First-principles data

- NiPt (space group R$\bar{3}$m, no. 166), (11$\bar{2}$0)-layered antiferromagnetic order: PBE volume 13.5 Å3/atom
- GaP (space group R-3m), +1% biaxial strain in the (11-20) plane, other dimensions held: r2SCAN ε$_{s}$ 12.4 [experiment: unstrained GaP (F-43m): static permittivity = 11 (298 K)]
- SnSi2C3 (space group P3m1), -3% biaxial strain in the (0001) plane: revTPSS calculated E$_{gap}$ 0.00 eV
- Sr$_{2}$PtTeO$_{6}$ (space group I4/m, no. 87): HSE06 calculated direct band gap 0.546 eV